When ScInCO (P63mc) is calculated with GGA-PBEsol, the calculated band gap is 0.9 eV.
When LaCuS2 (P3m1) (+2.25% shear strain between [0001] and [1-100]) is calculated with HISS, the frequency of the lowest Γ-point optical mode (negative values denote imaginary frequencies) is 28.14 cm⁻¹.
We ran PET-MAD-S 1.6 (machine-learned potential) on SrBrCl (P4/mmm) (superlattice period 2 + 2) and found that its direction-averaged lattice contribution to the thermal conductivity at 300 K is 1.431 W/(m K), its phonon thermal conductivity κph in the plane normal to c at 300 K is 1.607 W/(m K), its c-axis phonon thermal conductivity κph at T = 300 K is 1.077 W/(m K) and its lattice thermal conductivity (κxx + κyy + κzz)/3 at 300 K with one isotope per element is 1.433 W/(m K).
We ran HSE06 hybrid DFT on Nb₄C₃ (I4/mmm) and found that its calculated band gap is 0.0 eV.
We ran PBEsol on HSE06 bands+SOC on CaZrN₂ (R-3m) (at 12 GPa) and found that its isotropically averaged electron mobility μe at 300 K is 478.0 cm² V⁻¹ s⁻¹, its μe,ab (300 K) is 488.2 cm² V⁻¹ s⁻¹, its 300 K electron mobility along the crystallographic c-axis is 457.4 cm² V⁻¹ s⁻¹, its p-type carrier mobility at 300 K (orientational average) is 225.6 cm² V⁻¹ s⁻¹, its hole mobility in the ab plane at 300 K is 265.4 cm² V⁻¹ s⁻¹ and its c-axis hole mobility at 300 K is 145.9 cm² V⁻¹ s⁻¹.
When CdSiP₂ (Pna2₁) is calculated with HSE06 hybrid DFT, the frequency of the lowest Γ-point optical mode (negative values denote imaginary frequencies) is 60.41 cm⁻¹.
We ran WC on V₄IrAu (P4/mmm) and found that its electronic DOS in a window of about ±0.2 eV centered on the Fermi energy is 1.554 states/eV per atom.
When Ba₂CaCdC₄O₁₂ (Pm) is calculated with r2SCAN meta-GGA, the average volume per atom is 13 Å3/atom.